dissociation of adsorbed CH3NH into adsorbed CH2NH and H on the Al/Sc-terminated Al3Sc(111) surface by RPBE//rev-vdW-DF2 (remark: not checked against measurements) => ΔE_rxn (species adsorbed separately) 0.12 eV
CH(a) + O(a) → OH(a) + C(a) step at the ruthenium (10-11) surface by harmonic transition-state theory on r²SCAN+rVV10//rev-vdW-DF2 (remark: the same calculation in rev-vdW-DF2 missed its lab check on barriers) => log10 of the forward rate coefficient in s⁻¹ per surface site at 200 °C, for unit coverages of the reactants -6.1, log10 of the forward rate coefficient in s⁻¹ per surface site at 300 °C, for unit coverages of the reactants -2.7, log10 of the forward rate coefficient in s⁻¹ per surface site at 400 °C, for unit coverages of the reactants -0.3, log10 of the site-normalized backward rate constant in s⁻¹ at unit coverages, 300 °C 0.5
isolated neutral B–Os diatomic system, lowest-lying state found, measured from the free-atom dissociation limit by scalar-relativistic r²SCAN (remark: not checked against measurements; lacks spin-orbit coupling, which matters here) => energy relative to the separated atoms at R = 1.3 Å 3.222 eV, energy relative to the separated atoms at R = 1.4 Å -0.615 eV, energy relative to the separated atoms at R = 1.5 Å -2.929 eV
TiSi [Pnma], 0.2 at.% excess Ti by RPBE + transition-state theory with r²SCAN vibrations (remark: the same calculation in r2SCAN missed its lab check on diffusion in compounds; leaves out a mechanism that could be faster; a lower path may exist) => Arrhenius activation energy of the b-axis net-transport diffusion coefficient (not the tracer one) of Ti at 300 °C 1.31 eV, lg D of Ti parallel to b at 100 °C, mass-transport diffusivity rather than tracer diffusivity, D in cm² s⁻¹ -23.1, lg D of Ti parallel to b at 300 °C, mass-transport diffusivity rather than tracer diffusivity, D in cm² s⁻¹ -16.8, lg D of Ti parallel to b at 400 °C, mass-transport diffusivity rather than tracer diffusivity, D in cm² s⁻¹ -15.1